formula & symmetry & system & theory & remark & surface energy [J/m2] \\
\hline
Sr$_4$Nb$_5$O$_{15}$ & C2/m & (100) slab & r2SCAN+rVV10 & - & 1.66 \\
CaAl2Si2-type BaMg$_2$As$_2$ & P-3m1 & (20-21) slab & r2SCAN+rVV10 & - & 0.75 \\
TlSb$_{15}$Br$_{48}$ & Cm & (11-1) slab & r2SCAN+rVV10 & - & 0.17 \\
Ba$_5$In$_2$Bi$_6$ & Pbam & (130) slab & r2SCAN+rVV10 & - & 0.57 \\
Co7Ge8NbTe8 & P1 & (001) surface, no spin & DFT (r2SCAN) & may be polar & 0.68 \\
Tb$_6$FeBi$_2$ & P-62m & (11-20) slab & DFT (r2SCAN) & - & 0.89 \\
Y$_3$Cu$_2$ & Cmmm & (010) slab & DFT (r2SCAN) & - & 0.98 \\
Ho3Co4Ga4 & I-43m & (310) surface, no spin & DFT (r2SCAN) & - & 1.70 \\
Sc$_3$Ni$_2$Al$_4$ & P-6 & (11-21) slab, no spin & DFT (r2SCAN) & - & 1.65 \\
Ni$_3$IrSi$_8$ & Pm-3m & (210) slab, no spin & RPBE & - & 1.20 \\
Sr2NbMoO6 & C2/m & (111) surface & r2SCAN+rVV10 & - & 1.70 \\
ZnTaO$_3$ & P-1 & (100) slab & DFT (r2SCAN) & - & 0.74 \\
AuBe & P213 & (100) surface & DFT (r2SCAN) & - & 1.15 \\
La$_2$Zr$_2$O$_7$ & Fd-3m & (211) slab & r2SCAN+rVV10 & - & 1.93 \\
Zr4CuAl & P4/mmm & (110) surface & DFT (r2SCAN) & - & 1.75 \\
Ti$_2$Ta$_2$C$_3$ & R-3m & (10-17) slab & DFT (r2SCAN) & - & 2.19 \\
Au$_2$Ga$_2$Sn & P6$_3$/mmc & (10-11) slab & DFT (r2SCAN) & - & 0.78 \\
Sc$_2$CoSn$_6$ & Cmmm & (010) slab, no spin & DFT (r2SCAN) & - & 0.82 \\
ScCuSn & P6$_3$mc & (20-23) slab & DFT (r2SCAN) & - & 1.47 \\
Pd$_5$Au$_7$ & C2/m & (001) slab & RPBE & - & 0.72 \\
BaTa$_2$O$_6$ & Pmma & (100) slab & DFT (r2SCAN) & - & 0.94 \\
Li$_3$AgSn & R3m & (01-15) slab & r2SCAN+rVV10 & - & 0.81 \\
Pr$_3$Si$_2$S$_8$Br & C2/c & (101) slab & DFT (r2SCAN) & - & 0.44 \\
B2 MgRh & - & (100) slab & DFT (r2SCAN) & - & 1.91 \\